compound; symmetry; case; theory; remark; result; lab value
AgGaSeTe; I2_12_12_1; -; DFT-r2SCAN; -; E_form -0.4 eV per atom; -
Sr2Cd2SiGe; P4mm; using the Sr2Mg2SiGe cell parameters; DFT-HSE06; -; theoretical band gap Eg 0.0 eV; -
InGaSb2; P3m1; -; DFT-PBEsol; doubtful; lattice thermal conductivity κL along c at 300 K 6.999 W/m-K; Ga0.5In0.5Sb (alloy, F-43m): thermal conductivity = 0.053 W/(cm K) (polycrystal, 300 K)
LiZn2AlSe4; I-4; -; DFT-PBEsol; -; bulk elastic modulus 53 GPa; -